Simulation summary

HSE06 gives SrPb₂BaO₄ (space group Cmmm) (remark: doubtful: the cell and its end members may not have kept one structure) a formation energy referenced to the Cmmm phases of Ba₃SrO₄ and Pb₃SrO₄ of -31.95 meV per atom.